First-principles data

## Se5 Te1 (P1), Br substituting for Se (site 5 of 5), with 10% bromine
DFT (PBEsol) results
calculated gap between filled and empty levels: 0.000 eV

## CoCuAl2 (P4/mmm), (110) surface, 10.2 Å film
DFT (LDA) results
density of states within about 0.2 eV of the Fermi level: 0.619 states/eV per atom
largest spin moment on one atom: 0.012 μB

## C38-type manganese aluminum germanide, (100)-oriented surface, film 7.7 angstroms in thickness
DFT (LDA) results
density of states within about 0.2 eV of the Fermi level: 0.607 states/eV per atom
spin polarisation near the Fermi level: -10.14 %
largest spin moment on one atom: 3.075 μB

## HT-clinoenstatite magnesium metasilicate
HSE06@PBE results
calculated smallest direct gap: 6.517 eV
lab value: MgSiO3 (enstatite, Pbca): band gap = 8.8 eV (300 K, normal-incidence specular reflectance)

## Al2 Ga1 In3 N6 (Cm), (010)-oriented surface, film 10.0 angstroms in thickness
DFT (PBEsol) results
electron affinity: 4.45 eV

## rhombohedral Al4C3 (R-3m), (11-20) surface, 5.0 Å film
DFT (LDA) results
electron affinity: 4.56 eV

## Ge5 Mn6 Sn1 Y1 (P6̄m2)
DFT (PBEsol) results
calculated band gap: 0.00 eV

## WSSe (P-3m1), sheet, 2 layers
PBE+D3(BJ) results
ionization potential: 4.47 eV

## cobalt metal (Fm3̄m), (110)-oriented surface, film 12.2 angstroms in thickness
DFT (PBE) results
remark: doubtful
mean distance to the nearest neighbour: 2.380 Å
distance between the film's outermost nuclei: 10.76 Å
shortest distance between two atoms: 2.339 Å

## Al2 Cu1 Ni1 (P4/mmm)
DFT (LDA) results
volume: 11.8 Å³ per atom

## hexagonal close-packed iridium, (112̄0)-oriented surface, film 4.1 angstroms in thickness
SevenNet-l3i5 (machine-learned potential) results
surface energy: 2.70 J/m²

## B2 C1 Te1 (R3m), Se substituting for Te, 1 of 7 replaced
DFT (LDA) results
density of states within about 0.4 eV of the Fermi level: 0.198 states/eV per atom

## Cr1 Mo2 N4 V1 (P3̄m1), (112̄0)-oriented surface, film 5.6 angstroms in thickness
revPBE results
remark: doubtful
work function: 3.67 eV

## Al1 Fe2 W1 (Fm3̄m)
DFT (PBE) results
remark: not the ground state
volume: 12.5 Å³ per atom

## Ca1 Mg1 O4 (P2₁/c)
DFT (PBEsol) results
lattice constant a: 5.110 Å
lattice constant b: 5.020 Å
lattice constant c: 5.170 Å
density: 3.215 g/cm³
mean distance to the nearest neighbour: 1.718 Å
β of the conventional cell: 91.04 °

## Se1 Te1 Ti1, two-dimensional (2D) nanosheet
DFT (PBEsol) results
calculated band gap: 0.00 eV